{"formula": "CdBeTe2 (cadmium beryllium telluride)", "sg": "Cm", "xc": "hybrid DFT (HSE06)", "theoretical band gap E_g [eV]": 2.48}
{"formula": "BaP2S8U", "sg": "P4_2/mbc", "xc": "hybrid DFT (HSE06)", "theoretical direct gap E_g^dir [eV]": 2.58}
{"formula": "Sc8Cu2In", "sg": "C2/m", "xc": "DFT (r2SCAN)", "mean-field transition temperature T_MF [K]": 45, "paramagnetic Curie–Weiss temperature [K]": 44, "spin-wave bandwidth [meV]": 130}
{"formula": "Li2MnTiSe4 (lithium manganese titanium selenide)", "sg": "P2/m", "xc": "DFT (r2SCAN)", "EFG tensor eigenvalue V_zz for Mn [×10²¹ V/m²]": 1.64, "η_Q(Mn)": 0.21, "Mn NQCC (absolute value) [MHz]": 13.1, "highest-frequency Mn NQR line [MHz]": 3.90, "EFG tensor eigenvalue V_zz for Ti [×10²¹ V/m²]": 1.07, "η_Q(Ti)": 0.22}